Crystal & Symmetry & System & Theory & Remark & Result & experiment \\
\hline
tetragonal Ag2 Au4 Ni1 Pt1 & No. 123 & - & PET-OMat-S (machine-learned potential) & - & C11 216.2 GPa; C12 60.33 GPa; C13 133.2 GPa; C33 157.8 GPa; C44 58.88 GPa & - \\
trigonal La1 O3 Sc1 & No. 164 & - & MACE-MPA-0 (machine-learned potential) & doubtful: the cell is unstable against strain in DFT & C11 103.0 GPa; C12 207.5 GPa; C13 88.68 GPa; C33 171.5 GPa; C44 45.40 GPa & - \\
Mo3Ag & Pm-3m & - & PBEsol & - & C11 303.9 GPa; C12 214.8 GPa; C44 162.1 GPa; ν_VRH 0.325; polycrystalline longitudinal sound velocity 5.917 km s⁻¹; shear sound speed (polycrystalline) 3.014 km s⁻¹ & - \\
tetragonal Mg1 O4 Pb3 & No. 123 & - & LDA & doubtful: the cell is unstable against strain in DFT & C11 174.5 GPa; C12 74.70 GPa; C13 46.61 GPa; C33 35.45 GPa; C44 -19.24 GPa & - \\
tetragonal Ga1 Sb1 & No. 123 & - & PET-MAD-S 1.6 (machine-learned potential) & doubtful: it relaxed to a cell whose proportions differ from the given one's by over 8% & C11 75.28 GPa; C12 55.88 GPa; C13 43.89 GPa; C33 51.45 GPa; C44 7.25 GPa & - \\
trigonal Cd1 Pb1 Se1 Te1 & No. 156 & - & PET-OMAD-S (machine-learned potential) & - & C11 43.61 GPa; C12 23.15 GPa; C13 20.55 GPa; C33 48.88 GPa; C44 -20.43 GPa & - \\
tetragonal Ba1 O1 & No. 129 & - & PBE+D3(BJ) & doubtful: the cell is unstable against strain in DFT & C11 56.57 GPa; C12 107.2 GPa; C13 6.02 GPa; C33 48.41 GPa; C44 13.11 GPa & - \\
CdMgAuSn & F-43m & - & PET-MAD-S 1.6 (machine-learned potential) & - & C11 32.62 GPa; C12 67.10 GPa; C44 -20.74 GPa & - \\
face-centered cubic Cd & - & - & PET-OMat-S (machine-learned potential) & - & C11 57.67 GPa; C12 28.93 GPa; C44 -3.50 GPa & - \\
MoNi & R-3m & - & EAM (force field) & - & C11 133.1 GPa; C12 59.48 GPa; C13 49.23 GPa; C33 178.7 GPa; C44 29.37 GPa & - \\
hexagonal Ag2 Bi1 Sb1 & No. 187 & - & SevenNet-0 (machine-learned potential) & - & C11 53.42 GPa; C12 89.05 GPa; C13 60.68 GPa; C33 115.0 GPa; C44 9.15 GPa & - \\
trigonal La1 Lu1 O3 & No. 156 & - & PBE & doubtful: the cell is unstable against strain in DFT & C11 205.4 GPa; C12 141.2 GPa; C13 77.23 GPa; C33 141.6 GPa; C44 62.25 GPa & - \\
cubic Ba1 Cl1 I1 & No. 216 & - & PBE & - & C11 39.68 GPa; C12 13.78 GPa; C44 -2.28 GPa & - \\
fcc La & No. 225 & - & PET-MAD-S 1.6 (machine-learned potential) & - & C11 26.05 GPa; C12 39.33 GPa; C44 9.09 GPa & C11 = 34.5 GPa (fcc, single crystal, 298 K, metastable fcc phase), C12 = 20.4 GPa (fcc, single crystal, 298 K, metastable fcc phase), C44 = 18 GPa (fcc, single crystal, 298 K, metastable fcc phase) \\
cubic Pd1 S2 & No. 205 & fixed PdSe2 cell & SevenNet-0 (machine-learned potential) & - & C11 -136.3 GPa; C12 152.8 GPa; C44 8.84 GPa & - \\
tetragonal Cs3 H1 I2 & No. 123 & - & PBE+D3(BJ) & doubtful: the cell is unstable against strain in DFT & C11 15.41 GPa; C12 9.70 GPa; C13 -0.03 GPa; C33 9.73 GPa; C44 -6.28 GPa & - \\